DFT results

At the r2SCAN level, an In atom (bonded to 5 O; 2.65 Å from the defect) at an O vacancy holding one H (charge +1; as H on metal; the missing O was bonded to 3 In and 1 Ga; nearest metals In at 2.0 Å, In at 2.1 Å, Ga at 2.1 Å, In at 2.7 Å and Ga at 3.7 Å) in amorphous indium-gallium oxide (3:1 In:Ga) (remark: not checked against measurements; a learned potential made the glass; without the cell's charged background, about 0.2 eV higher per unit of positive charge; with the core hole its sign may differ) shows an In 1s XPS binding energy shift (initial-state approximation) referenced to the mean of all In sites in the defect-free film of 0.52 eV and an In 1s binding energy shift without final-state effects, relative to the same atom in the absence of the defect of 0.28 eV.
At the r2SCAN level, an In atom (bonded to 5 O; 2.99 Å from the defect) at an O vacancy (charge +2; the missing O was bonded to 2 In and 2 Zn; nearest metals In at 1.8 Å, Zn at 2.0 Å, Zn at 2.3 Å, In at 3.0 Å and Ga at 3.3 Å) in amorphous In-Ga-Zn oxide (In:Ga:Zn = 2:3:1) (remark: not checked against measurements; a learned potential made the glass; without the cell's charged background, about 0.2 eV higher per unit of positive charge; with the core hole its sign may differ) shows an In 1s XPS binding energy shift (initial-state approximation) referenced to the mean of all In sites in the defect-free film of 0.26 eV and an In 1s binding energy shift without final-state effects, relative to the same atom in the absence of the defect of 0.16 eV.
According to r2SCAN, an In atom (bonded to 6 O; 3.73 Å from the defect) at an O vacancy holding one H (charge -1; as H on metal; the missing O was bonded to 3 In and 1 Zn; nearest metals In at 1.9 Å, In at 2.1 Å, In at 2.6 Å, Zn at 2.7 Å and In at 2.9 Å) in amorphous indium-zinc oxide (2:1 In:Zn) (remark: not checked against measurements; a learned potential made the glass; it may ionize in a larger cell; metals trap two of the electrons, and in HSE06 such forms are almost never as stable as charge +1; without the cell's charged background, about 0.2 eV higher per unit of positive charge; with the core hole its sign may differ) has an In 1s XPS binding energy shift (initial-state approximation) referenced to the mean of all In sites in the defect-free film of -0.19 eV and an In 1s binding energy shift without final-state effects, relative to the same atom in the absence of the defect of 0.06 eV.
At the r2SCAN level, an In atom (neighbours O at 2.08, 2.13 and 2.26 Å; H at 1.69 Å; nearest metal Ga at 3.37 Å; 1.69 Å from the defect) at an O vacancy with one H 2.7 Å away (charge -1; as H on metal; the missing O was bonded to 2 In and 1 Zn; the metals nearest to the vacant site are Zn at 1.7 Å, In at 1.7 Å, In at 2.3 Å, Zn at 3.2 Å and In at 3.3 Å) in low-density amorphous InGaZnO4 (5.53 g/cm³) (remark: not checked against measurements; a learned potential made the glass; metals trap two of the electrons, and in HSE06 such forms are almost never as stable as charge +1; without the cell's charged background, about 0.2 eV higher per unit of positive charge; with the core hole its sign may differ) shows an In 1s XPS binding energy shift (initial-state approximation) referenced to the mean of all In sites in the defect-free film of 0.27 eV and an In 1s binding energy shift without final-state effects, relative to the same atom in the absence of the defect of -0.43 eV.